Calculated properties

formula  system  method  remark  result
CH3NCCH adsorbed on Sc/Si-terminated ScSi(010) (axes c < a < b)  -  RPBE//rev-vdW-DF2  the same calculation in rev-vdW-DF2 missed its lab check  formation energy (against CH4(g), NH3(g) and H2(g)) 3.87 eV
reaction Ta(N(CH3)2)5(g) + 4 [Al(CH3)2Cl]2(g) + 2 H2(g) → Al3Ta(s) + Al(CH3)3(g) + 4 Al(CH3)Cl2(g) + 5 CH3NCH2(g) + 9 CH4(g)  -  r2SCAN+rVV10//rev-vdW-DF2  this method missed its lab check, putting depositions too far uphill  electronic reaction energy 6.29 eV; reaction free energy with each gas at 1 bar (200 °C) -2.38 eV; reaction free energy with each gas at 1 bar (300 °C) -4.08 eV; reaction free energy with each gas at 1 bar (400 °C) -5.76 eV
initially bare Si(100), with buckled dimers (p(2×2)), then modified (added F: 10.2 per nm²)  recoil ejection of F from the surface, kick along the outward normal to the F atom, which has 1 F-Si bond to the surface and is outermost, 1.18 nm² cell at 0 K  r2SCAN molecular dynamics  this method missed its lab check on differences between elements' cohesive energies; from the kinematics of one elastic head-on hit from behind, so not a sputtering threshold  minimum He ion energy to give the threshold recoil 11.7 eV; minimum Ne ion energy to give the threshold recoil 6.73 eV; minimum Ar ion energy to give the threshold recoil 7.70 eV; minimum Kr ion energy to give the threshold recoil 11.2 eV; minimum Xe ion energy to give the threshold recoil 15.2 eV; minimum electron energy to give the threshold recoil 55.2 keV
a-InGaZnO (In:Ga:Zn = 2:1:1)  Ga atom (neighbours O at 1.83, 1.87, 1.88 and 1.92 Å; nearest metal Ga at 2.73 Å; 2.25 Å from the defect) at an O vacancy (charge +2; the missing O was bonded to 2 Ga and 1 Zn; nearest metals Zn at 2.0 Å, Ga at 2.2 Å, Ga at 2.3 Å, Ga at 2.5 Å and Ga at 3.3 Å)  r2SCAN  such values missed their lab check; a learned potential made the glass  quadrupole coupling C_Q of ⁷¹Ga 39.6 MHz; field-gradient asymmetry η 0.26
free-standing α-Al2O3(0001) thin film (corundum, R-3c, 8 cation layers)  atomic oxygen chemisorbed as peroxide, 1 per side in each 20 Å² surface cell, axes of the 4.8 × 4.8 × 13.0 Å cell  r2SCAN+rVV10  the same calculation in HSE06 missed its lab check; the k-mesh can miss a band edge  ionisation energy (from the bulk band edge, mean of both faces) 7.59 eV
O vacancy with 2 La in place of Hf and Zr beside it near the interface of orthorhombic Hf0.5Zr0.5O2(100) on amorphous SiO2  in orthorhombic Hf0.5Zr0.5O2, 0.3 Å from interface 1  TASK  one site in one model; the same calculation in HSE06 missed its lab check  transition level above valence band of orthorhombic Hf0.5Zr0.5O2 (0/-2) 4.58 eV
rutile TiO2 with 2 Al for Ti and 1 O vacancy in 8 formula units  lowest arrangement found, (110) film at -1% biaxial strain, space group Cm, the ideal rutile cell's axes a ≤ b  LDA  the same calculation in r2SCAN+rVV10 missed its lab check; r2SCAN+rVV10 missed a lab check of how strain shifts anatase's soft mode; undoped rutile TiO2 comes out much too soft  soft-mode frequency along a 272 cm-1; soft-mode frequency along b 272 cm-1; soft-mode frequency along c 178 cm-1; soft-mode share of the ionic permittivity along a 0.15; soft-mode share of the ionic permittivity along b 0.15; soft-mode share of the ionic permittivity along c 0.26
cluster of 2 Ru atoms on a single layer of 1T-HfS2  lowest total energy among the structures sampled, no cluster-surface reaction  PBEsol  the same calculation in r2SCAN+rVV10 missed its lab check; a much lower form may have been missed; rests on an intact structure that is metastable against reacting with the surface  binding energy per atom against isolated adatoms (positive if bound) -0.11 eV; energy to detach one atom as an isolated adatom -0.23 eV; energy per atom relative to the bulk metal 2.18 eV; binding energy per atom against free atoms (positive if bound) 5.58 eV